Crystal & Space group & Method & Calculated electronic band gap [eV] \\
\hline
HfI6K2 & R-3 & GW (G0W0@PBEsol) & 3.88 \\
ZnCd3Te4 & P-43m & PBEsol & 0.75 \\